Simulation summary

Formula, Symmetry, Theory, Remark, Result
half-Heusler TiIrSb, "F4̄3m, cubic", r²SCAN with spin–orbit coupling, "The undoped crystal's own electrons and holes change the coefficient by 10 μV/K or more up to 10¹⁹ per cm³ at 900 K, and the second set's often at heavier doping and lower temperature too. Those values hang on the gap, and on giving electrons and holes the same relaxation time. HSE06 gives these bands a gap of 1.59 eV", Seebeck coefficient at zero doping and T = 600 K -137 μV K⁻¹; Seebeck coefficient at zero doping and T = 900 K -45 μV K⁻¹
BaSrGe, Pnma, HSE06 with spin–orbit coupling, -, Seebeck coefficient at zero doping and T = 300 K -87 μV K⁻¹; Seebeck coefficient at zero doping and T = 600 K -64 μV K⁻¹; Seebeck coefficient at zero doping and T = 900 K -83 μV K⁻¹